First-principles data

Nd3SbO7 [Cmcm] by DD-r²SCANH (remark: 4f levels left out) => excess of the least direct gap over the band gap by DD-r2SCANH 0.29 eV
barium hafnium titanium oxide (Ba2HfTiO6) [Fm-3m], (110) face by r²SCAN+rVV10 => surface energy 1.56 J/m²
RbNpO3 [Pm-3m] by r²SCAN+rVV10 => formation energy -2.98 eV per atom
Y2MoO5 [Pnma], (001) surface, on: anion, u: Mo 1.0 by r²SCAN+U with 1 eV on Mo => adsorption energy of H on an anion -0.52 eV
cobalt beryllium germanide (Co4Be3Ge) [P4/mmm] by r²SCAN+rVV10 => density 7.55 g/cm³, energy above competing phases -3 meV/atom, cohesive energy 4.67 eV/atom, states at Fermi level 0.32 per eV per atom
CuSi2P3 [Cc], neutral Cu vacancy, Cu-rich by DFT-r2SCAN => formation energy 1.42 eV
Sc4RhCu3 [Pmmm] by DFT-r2SCAN => formation energy -0.46 eV per atom
ScNi3Ge2 [C2/m] by DFT-r2SCAN => volume 13.9 Å³ per atom